r2SCAN+rVV10 run on Pca2_1 HfO2 (110) slab in vacuum (6 cation layers), uncapped clean surfaces, c-axis polar (remark: not checked against measurements) finished: interlayer separation Δz between cation planes 1 and 2 (plane 1 at the surface, two-face average) = 1.280 Å, interlayer separation Δz between cation planes 2 and 3 (plane 1 at the surface, two-face average) = 2.238 Å, interlayer separation Δz between cation planes 3 and 4 (plane 1 at the surface, two-face average) = 1.421 Å
r2SCAN+rVV10 run on a rearranged form of bare β-Ga2O3(010), after replacing 2.9 O per nm² by 2 Cl each, 1.37 nm² cell (remark: a rebuilt layer, which a real surface needn't reach) finished: vacuum-level shift ΔE_vac from the unmodified surface, with the slab-interior potential as reference = -0.29 eV
PBEsol on rescaled r2SCAN geometries (VASP) run on Al in Fm-3m, Bi on Al's site at the intrinsic stacking fault on (111) (remark: not checked against measurements) finished: E_seg at the site nearest the fault plane, negative for binding = -0.156 eV
PBE0-D3(BJ)//ωB97X-D3(BJ) run on gas-phase dissociative electron attachment e⁻ + GaMe(OH) → Ga(OH) + CH3⁻ (remark: not checked against measurements) finished: thermochemical threshold Eth(0 K) = 1.03 eV
PBEsol ΔSCF on r2SCAN+rVV10 geometries run on dried amorphous SiO2, with strained, exposed Si and 1.4 free OH per nm², surface Si atom (bonded to 4 O, and to N of the adsorbate; 1.0 Å below the adsorbate-free surface's top heavy atom) beside intact adsorbed HfCp(NMe2)3, coverage 0.69 per nm² (remark: its lab check passed, but had no case like this; one small patch, and a learned potential made the glass; the surface is metastable, as it has a lower form; partly dissociated, with a bond stretched by over 18%) finished: silicon 2p3/2 ionisation energy referred to the adsorbate-free surface's vacuum level after calibration against a single measured line = 108.19 eV, ΔEB(Si 2p3/2) relative to the substrate line = -0.38 eV
HSE06-D3(BJ) on r2SCAN+rVV10 geometries run on 3R-stacked bilayer MoSe2 (AbA BcB), +4% equibiaxial strain, bottom-up stacking notation, uppercase anions (remark: not checked against measurements) finished: ΔV (top vacuum − bottom vacuum) = -61.0 mV
PBEsol on rescaled r2SCAN geometries run on AuAl2 in Fm-3m, N at a vacancy trap on the Al sublattice (remark: not checked against measurements) finished: base-10 logarithm of the number of vacancies per host atom needed to bind half of the nitrogen atoms at 100 °C = -20.0, base-10 logarithm of the number of vacancies per host atom needed to bind half of the nitrogen atoms at 400 °C = -11.0, base-10 logarithm of the number of vacancies per host atom needed to bind half of the nitrogen atoms at 800 °C = -6.8
DD-r2SCAN run on β-Si3N4, substitutional Zn impurity at the Si site (Zn_Si), N↑ − N↓ equivalent to 1 μB at q = -1 and 0 μB at q = -2 finished: charge-state transition level (2−/−) referenced to the VBM = 2.08 eV, charge-state transition level (2−/−) under the CBM = 4.87 eV